Calculated properties

ωB97M-V//r2SCAN+rVV10 predicts that the reaction Cd* + 2 F* + HNMe2(g) → Cd vacancy + CdF(NMe2)(g) + HF(g) at a top Cd atom (originally bonded to 7 F) on (111) facet of CdF2 (1.50 nm^2 surface supercell) (remark: r2SCAN+rVV10 missed its lab check on which materials etch) has an overall reaction energy, normalised to the number of atoms removed of 5.35 eV.
ωB97M-V//r2SCAN+rVV10 predicts that the reaction Al* + 3 F* + 2 Htfac(g) → Al vacancy + AlF(tfac)2(g) + 2 HF(g) (tfac = trifluoroacetylacetonate) at a top Al atom (originally bonded to 6 F) on 6-fold site of α-AlF3(01-12) (1.92 nm^2 surface supercell) (remark: r2SCAN+rVV10 missed its lab check on which materials etch) has an overall reaction energy, normalised to the number of atoms removed of 4.37 eV.
r2SCAN+rVV10 predicts that the reaction La* + 3 Cl* + 2 CH3SH(g) → La vacancy + LaCl(SCH3)2(g) + 2 HCl(g) at a top La atom (originally bonded to 8 Cl) on (10-10) facet of LaCl3 (1.96 nm^2 surface supercell) (remark: this method missed its lab check on which materials etch) has an overall reaction energy, normalised to the number of atoms removed of 6.63 eV.
HSE06-D3(BJ)//r2SCAN+rVV10 predicts that the etch reaction GaF3(s) + DME(g) → GaF3(DME)(g) (DME = 1,2-dimethoxyethane) of crystalline GaF3 (space group R-3c) (remark: only r2SCAN+rVV10 has a lab check's verdict) has an overall reaction energy, normalised to the number of atoms removed of 1.18 eV.
HSE06-D3(BJ)//r2SCAN+rVV10 predicts that the reaction Zr* + 4 F* + 3 HNMe2(g) → Zr vacancy + ZrF(NMe2)3(g) + 3 HF(g) at a top Zr atom (originally bonded to 6 F) on amorphous form of ZrF4 (1.39 nm^2 surface supercell) (remark: r2SCAN+rVV10 missed its lab check on which materials etch; one site of one small amorphous model) has an overall reaction energy, normalised to the number of atoms removed of 6.09 eV.
ωB97M-V//r2SCAN+rVV10 predicts that the reaction Sn* + 4 F* + 2 NH3(g) → Sn vacancy + SnF2(NH2)2(g) + 2 HF(g) at a top Sn atom (originally bonded to 6 F) on (001) facet of SnF4 (1.65 nm^2 surface supercell) (remark: r2SCAN+rVV10 missed its lab check on which materials etch) has an overall reaction energy, normalised to the number of atoms removed of 4.97 eV.
HSE06-D3(BJ)//r2SCAN+rVV10 gives the reaction Zr* + 4 F* + 2 CH4(g) → Zr vacancy + ZrF2(CH3)2(g) + 2 HF(g) at a top Zr atom (originally bonded to 6 F; already out on the surface, 6.4 Å from its lattice site) on F-covered monoclinic ZrO2(-111), 18.0 F atoms/nm² (with surface reconstruction, 1.33 nm² surface cell) (remark: r2SCAN+rVV10 missed its lab check on which materials etch; the surface has many rebuilt forms, and lower ones may exist; the surface is metastable, as it has a lower form) an overall reaction energy, normalised to the number of atoms removed of 7.08 eV.
rev-vdW-DF2//r2SCAN+rVV10 gives the reaction Sn* + 4 F* + H(Me2amd)(g) → Sn vacancy + SnF3(Me2amd)(g) + HF(g) (Me2amd = N,N'-dimethylacetamidinate) at a top Sn atom (originally bonded to 5 O and 1 F) on fluorinated (110) face of rutile-phase SnO2 carrying 9.3 fluorine atoms per square nanometer (1.29 nm^2 surface supercell) (remark: r2SCAN+rVV10 missed its lab check on which materials etch; sensitive to the slab's thickness) an overall reaction energy, normalised to the number of atoms removed of 4.06 eV.